Simulation summary

When the reaction O-H* + Ru(tmm)(CO)3 → O-Ru(CO)3(tmm·H)* (Ru(tmm)(CO)3 = tricarbonyl(trimethylenemethane)ruthenium) at a full inhibitor layer of benzoic acid (bound by PhCOOH + OH* → C7H5O2* + H2O; 3.4 per nm²) on amorphous SiO2 surface bearing 4.1 OH groups per nm² (lateral cell area 1.45 nm², under 10 Pa of gas) is calculated with transition-state theory on ωB97M-V//r2SCAN+rVV10 (remark: not checked against measurements; from a constrained structure, not a true saddle; one patch of a glass that a learned potential made; other bonds change too; the final products' energy is unknown; the slab has a lower form; with estimated vibrations), the log10 of the net rate per site in s⁻¹, ignoring competing reactions (150 °C) is -29.6, the log10 of the net rate per site in s⁻¹, ignoring competing reactions (250 °C) is -24.2 and the log10 of the net rate per site in s⁻¹, ignoring competing reactions (350 °C) is -20.6.

When the reaction HfCl4 → HfCl3* + Cl* at a full inhibitor layer of benzotriazole (bound by benzotriazole + OH* → C6H4N3* + H2O; 4.2 per nm²), less one molecule per cell, on amorphous HfO2 surface bearing 6.7 OH groups per nm² (lateral cell area 1.19 nm², under 10 Pa of gas) is calculated with transition-state theory on rev-vdW-DF2//r2SCAN+rVV10 (remark: not checked against measurements; from a constrained structure, not a true saddle; one patch of a glass that a learned potential made; the top may be a constrained point on the way into the layer; with estimated vibrations), the Arrhenius activation energy of the reaction from the adsorbed state (250 °C) is 0.86 eV, the log10 of the rate constant of the reaction from the adsorbed state in s⁻¹ (250 °C) is 6.2 and the log10 of the forward rate per site in s⁻¹, ignoring the reverse reaction (250 °C) is -0.3.

We ran rev-vdW-DF2//r2SCAN+rVV10 on the reaction HfCl4 → HfCl3* + Cl* at a full inhibitor layer of butylsilane (bound by SiH3(nBu) → SiC4H10* + H2; 6.3 per nm²), less one molecule per cell, on bare Ru(0001) (1.57 nm² cell) (remark: not checked against measurements; the inhibitors move aside, over an unknown barrier; the reference layer relaxed to a lower form) and found that its reaction energy (from the separated reactants to the adsorbed products) is 0.98 eV.

We ran transition-state theory on optB88-vdW//r2SCAN+rVV10 on MoCl5 adsorbed on a full inhibitor layer of pinacolborane (bound by HBpin → BC6H12O2* + ½ H2; 2.7 per nm²) on bare W(110) (1.48 nm² cell) (remark: not checked against measurements; each molecule is taken to wait as the bound ion; it binds more strongly between the inhibitors; the adsorbed precursor is ionized, so this holds only at about one per cell; with estimated vibrations) and found that its Arrhenius activation energy of molecular desorption (400 °C) is 1.92 eV, its log10 of the rate constant of molecular desorption in s⁻¹ (250 °C) is -1.7, its log10 of the rate constant of molecular desorption in s⁻¹ (400 °C) is 2.5 and its log10 of the rate constant of molecular desorption in s⁻¹ (550 °C) is 5.1.

We ran transition-state theory on r2SCAN+rVV10 on the reaction [C4H7O2]* + Ru(EtCp)2 → EtCp* + [C4H7O2]Ru(EtCp)* (Ru(EtCp)2 = bis(ethylcyclopentadienyl)ruthenium) at a full inhibitor layer of butanoic acid (bound by nPrCOOH → C4H7O2* + ½ H2; 6.1 per nm²), less one molecule per cell, on Cu (111), bare (lateral cell area 1.48 nm², under 10 Pa of gas) (remark: not checked against measurements; a surface atom is drawn up, over an unknown barrier; from a constrained structure, not a true saddle; the final products' energy is unknown; with estimated vibrations) and found that its log10 of the net rate per site in s⁻¹, ignoring competing reactions (150 °C) is -64.0, its log10 of the net rate per site in s⁻¹, ignoring competing reactions (250 °C) is -51.9 and its log10 of the net rate per site in s⁻¹, ignoring competing reactions (350 °C) is -43.6.

We ran transition-state theory on optB88-vdW//r2SCAN+rVV10 on the reaction RuCpEt(CO)2 → Ru(C5H5)Et(CO)* + CO* (RuCpEt(CO)2 = dicarbonyl(cyclopentadienyl)(ethyl)ruthenium) at a full inhibitor layer of acetic acid (bound by AcOH → C2H3O2* + ½ H2; 5.6 per nm²) on pristine TiN(100) (lateral cell area 1.78 nm², under 10 Pa of gas) (remark: not checked against measurements; a product has no bond to the surface, and might desorb; an unconfirmed saddle; its electronic state is in doubt; the product can fall back, so it assumes a further step that takes 1 s; with estimated vibrations) and found that its log10 of the net rate per site in s⁻¹, ignoring competing reactions (150 °C) is -34.8, its log10 of the net rate per site in s⁻¹, ignoring competing reactions (250 °C) is -31.3 and its log10 of the net rate per site in s⁻¹, ignoring competing reactions (350 °C) is -28.9.

When the reaction [C4H9O3P]H* + Ru(EtCp)2 → [C4H9O3P]Ru(EtCp)* + EtCpH (Ru(EtCp)2 = bis(ethylcyclopentadienyl)ruthenium) at a full inhibitor layer of butylphosphonic acid (bound by BuPO3H2 → PC4H10O3* + ½ H2; 5.4 per nm²), less one molecule per cell, on bare Co(0001) (1.47 nm² cell) is calculated with rev-vdW-DF2//r2SCAN+rVV10 (remark: not checked against measurements; from a constrained structure, not a true saddle), the transition-state energy (relative to the separated reactants) is 3.80 eV and the activation barrier (from the adsorbed state) is 4.48 eV.

When the reaction [C2H5O]* + Hf(NMe2)4 → NMe2* + [C2H5O]Hf(NMe2)3 (Hf(NMe2)4 = tetrakis(dimethylamido)hafnium) at a full inhibitor layer of ethanol (bound by EtOH + OH* → C2H5O* + H2O; 5.7 per nm²) on Co native oxide surface model: wurtzite CoO(0001), 5.7 OH/nm², all bridging (in-plane cell area 1.40 nm²) is calculated with rev-vdW-DF2//r2SCAN+rVV10 (remark: not checked against measurements; other bonds change too; this method nearly closes the oxide's gap), the reaction energy (from the separated reactants to the adsorbed products) is -0.51 eV and the reaction energy (from the separated reactants to the separated products) is 0.02 eV.

When SiHCl3 adsorbed on Ge(100)-(2×1), with one H on each dimer atom (1.28 nm² cell) is calculated with r2SCAN+rVV10, the change in the cell's dipole moment on adsorption (positive if its positive end points outward) is 0.07 e Å, the zero-point correction to the adsorption energy is 0.01 eV and the harmonic entropy of adsorption (250 °C, 1 bar) is -153 J/(mol K).

We ran r2SCAN+rVV10 on H2 adsorbed on hydroxylated monoclinic ZrO2(-111), with 4.5 bridging OH per nm², carrying the product of O-H* + MoOF4 → O-MoOF3* + HF (in-plane cell area 1.33 nm²) (remark: includes a rearrangement of the surface) and found that its change in the cell's dipole moment on adsorption (positive if its positive end points outward) is -0.03 e Å, its zero-point correction to the adsorption energy is 0.12 eV and its harmonic entropy of adsorption (250 °C, 1 bar) is -105 J/(mol K).

We ran transition-state theory on optB88-vdW//r2SCAN+rVV10 on tris(tert-butoxy)(hydroxy)silane adsorbed on a full inhibitor layer of (dimethylamino)trimethylsilane (bound by SiMe3(NMe2) → SiC5H14N* + ½ H2; 2.0 per nm²), less one molecule per cell, on Mo (110), bare (lateral cell area 1.54 nm², under 10 Pa of gas) (remark: not checked against measurements; with estimated vibrations) and found that its log10 of the equilibrium fractional coverage by the intact molecule, ignoring reactions (250 °C) is -1.7.

When the reaction [C6H5O]* + Ru(tmm)(CO)3 → [C6H5O]Ru(tmm)(CO)2* + CO (Ru(tmm)(CO)3 = tricarbonyl(trimethylenemethane)ruthenium) at a full inhibitor layer of phenol (bound by phenol → C6H5O* + H*; 1.7 per nm²), less one molecule per cell, on amorphous Si3N4 with surface densities of 4.3 NH2 and 4.3 NH per nm² (in-plane cell area 1.16 nm²) is calculated with HSE06-D3(BJ)//r2SCAN+rVV10 (remark: not checked against measurements; its edge-sharing tetrahedra may be unusually reactive; one patch of a glass that a learned potential made; the slab has a lower form), the reaction energy (from the separated reactants to the adsorbed products) is 0.88 eV and the reaction energy (from the separated reactants to the separated products) is 1.21 eV.